Computed values

r2SCAN+rVV10 with the gap of HSE06, with independent particles run on ZnIn3SnN5 [P21] finished: 193 nm k value of the film = 1.19, real part of the film's complex refractive index at 193 nm = 2.21
r2SCAN+rVV10, with independent particles run on Hg3TaW2S6 [P-62m] finished: 193 nm k value of the film = 2.05, real part of the film's complex refractive index at 193 nm = 2.11, film thickness required to reach an optical density of 3 at 193 nm = 51 nm
r2SCAN with the gap of HSE06, with independent particles run on CdZn2TeIBr3 [C2221] finished: 193 nm k value of the film = 1.18, real part of the film's complex refractive index at 193 nm = 2.30
r2SCAN, with independent particles run on Nb4SiBi2 [I4/mcm] finished: 193 nm k value of the film = 2.55, real part of the film's complex refractive index at 193 nm = 1.70, film thickness required to reach an optical density of 3 at 193 nm = 42 nm
r2SCAN, with independent particles run on Mn2Al3 [P4132] finished: 193 nm k value of the film = 2.64, real part of the film's complex refractive index at 193 nm = 1.27, film thickness required to reach an optical density of 3 at 193 nm = 41 nm
r2SCAN with the gap of HSE06, with independent particles run on CaAl2C2 [Pnma] finished: 193 nm k value of the film = 2.15, real part of the film's complex refractive index at 193 nm = 2.38
r2SCAN, with independent particles run on L10 TaIr finished: 193 nm k value of the film = 2.73, real part of the film's complex refractive index at 193 nm = 2.16, film thickness required to reach an optical density of 3 at 193 nm = 38 nm
r2SCAN, with independent particles run on Ru2AlGe [Fm-3m] finished: 193 nm k value of the film = 1.36, real part of the film's complex refractive index at 193 nm = 2.74, film thickness required to reach an optical density of 3 at 193 nm = 75 nm